Simulation summary

Within r2SCAN meta-GGA, rhombohedral Ba3CaRuO6 [R-3c, No. 167] is found to have an absolute value of the nuclear quadrupole coupling constant of calcium of 6.12 MHz, a highest zero-field quadrupole resonance frequency of the Ca nuclei of 1.31 MHz, a Vzz at the Ru nucleus of -21.9 ×10²¹ V/m², a ηQ(Ru) of 0.00, an absolute value of the nuclear quadrupole coupling constant of ruthenium of 244 MHz and a highest zero-field quadrupole resonance frequency of the Ru nuclei of 73.1 MHz.